Crystal & Space group & System & Functional & Remark & net spin moment [μB/atom] \\
\hline
orthorhombic calcium titanium hydride (CaTiH5) & Imma & - & vdW-DF2 & - & 0.13 \\
tetragonal manganese palladium arsenide (MnPd5As) & P4/mmm & (001) in-plane biaxial strain of -1% & v2-sregTM & not the ground state & 0.00 \\
CoCu2 & P-3m1 & - & LAK & - & 0.61 \\
orthorhombic manganese boride (Mn3B4) & Immm & - & v2-sregTM & - & 0.88 \\